Computed values

* α-cristobalite SiO2(101) with 4.9 OCH3 per nm² and adsorbed AlCl3, molecular adsorption, coverage 0.61 nm⁻²: HSE06-D3//r2SCAN+rVV10 (remark: not checked against measurements; counts from the monomer, though the vapour can be largely dimers; at best metastable, as a reacted form is lower in r2SCAN+rVV10) adsorption energy (negative if bound) -1.63 eV
* RuCpEt(CO)2 adsorbed on Si(100)-(2×1), with one Cl on each dimer atom, coverage 0.85 per nm², intact: HSE06-D3//r2SCAN+rVV10 (remark: not checked against measurements) adsorption energy (negative if bound) -0.52 eV
* (3-aminopropyl)triethoxysilane adsorbed on amorphous Al2O3 with 7.2 OH per nm², coverage 0.45 per nm², intact: r2SCAN+rVV10 (remark: not checked against measurements; one small patch, and a learned potential made the glass; the surface is metastable, as it has a lower form) adsorption energy (negative if bound) -2.34 eV